[r2SCAN meta-GGA] orthorhombic Li5O2Cl (Imm2): V/N = 10.7 Å³ per atom
[r2SCAN+rVV10] rhombohedral AlNa3Br6 (R3): crystallographic density Dx = 3.55 g/cc, atomisation energy per atom = 3.14 eV atom⁻¹
[DFT (PBEsol)] tetragonal Ga3Nb5 (I4/mcm): crystallographic density Dx = 8.50 g/cc, density of states at the Fermi level = 0.59 per eV per atom
[HSE06 hybrid DFT] Ca2BiI (R-3m): calculated smallest valence-to-conduction band separation at the same k-point = 1.69 eV
[r2SCAN meta-GGA] Na2PtO2 (Immm): formation enthalpy = -1.25 eV atom⁻¹
[DD-r2SCANH with spin-orbit coupling] monoclinic zinc molybdenum oxide: calculated energy band gap = 4.01 eV; vs experiment: band gap 3.22 eV (wolframite)
[r2SCAN+rVV10] trigonal Cd2OF2 (P-3m1), (0001) surface plane: VBM depth below vacuum = 7.57 eV
[r2SCAN+rVV10] triclinic Al2GeSe4 (P1): V/N = 25.8 Å³ per atom
[r2SCAN+rVV10] orthorhombic GaNaCl2 (Cmcm): magnetization M = 0.00 μB/atom
[r2SCAN meta-GGA] monoclinic Cu3Y3K4S8 (C2/m): magnetization M = 0.00 μB/atom
[DFT (PBE)] Si(O)–Si dimer terminated by H (left) and OCH3 (right) and strained by +0.5%: sum of the strain and steric energies = 1.19 eV per dimer, ionization energy EI = 4.55 eV
[r2SCAN+rVV10] tetragonal Pb2OS (P4/nmm): V/N = 24.2 Å³ per atom
[DFT (PBE)] tetragonal Nb4Sc (P4/nmm): magnetization M = 0.00 μB/atom
[TASK] orthorhombic IrPS (Pca2_1): calculated smallest vertical gap minus fundamental gap at the TASK level = 0.75 eV
[DFT (PBEsol)] InAs with −1% applied strain: formation enthalpy from the binaries = 0.0 meV atom⁻¹
[r2SCAN+rVV10] NiSn17Se36 (P-3m1): magnetization M = 0.00 μB/atom